Calculated properties

Q: What does r2SCAN meta-GGA give for rhombohedral Mg3WO6 (space group R3)?
A: The shear elastic modulus is 85 GPa and the modulus of elasticity is 216 GPa.

Q: What does r2SCAN meta-GGA give for rhombohedral CdIn4As4Se (space group R3m)?
A: The shear elastic modulus is 26 GPa and the modulus of elasticity is 67 GPa.

Task: estimate the r2SCAN meta-GGA result for rhombohedral BaYMg17 (space group R3m).
Answer: shear elastic modulus 26 GPa and modulus of elasticity 63 GPa

Q: What does r2SCAN meta-GGA give for chalcopyrite CuBSe2?
A: The shear elastic modulus is 54 GPa and the modulus of elasticity is 137 GPa.